Calculated properties

Task: estimate the DFT-r2SCAN result for an H atom (of a hydroxyl; nearest O at 0.968 and 2.30 Å; its O has Ga at 1.88 Å (which has 5 O), Ga at 2.08 Å (6 O)) at interstitial H (charge -1; as a hydroxyl; nearest metals Ga at 2.4 Å, Ga at 2.4 Å, Ga at 2.8 Å, Ga at 3.2 Å and Ga at 3.4 Å) in Ga$_2$O$_3$ (amorphous) (remark: such values missed their lab check, which had only other elements; a learned potential made the glass; metals trap two of the electrons, and in HSE06 such forms are almost never as stable as charge +1; includes a lasting rearrangement of the glass).
Answer: ²H quadrupole coupling constant C_Q 0.291 MHz and asymmetry parameter η of the electric field gradient tensor 0.08

Task: estimate the r2SCAN+rVV10 result for one Ne atom on free-standing monolayer 1H-MoS2 with O in place of one S of the upper face (remark: r2SCAN+rVV10 missed its lab check on the few such cases measured; bonds of the sheet break open; new bonds form within the sheet; assumes that the spin changes freely).
Answer: barrier to pass through the sheet from its physisorption well on the upper side 8.51 eV